With DFT-PBEsol, we obtain for P diffusion along the (10-11)[1-210] symmetric tilt grain boundary in hcp Ru (remark: the same calculation in r2SCAN missed its lab check) a segregation energy from its most stable site in bulk Ru (negative if bound) of -1.14 eV.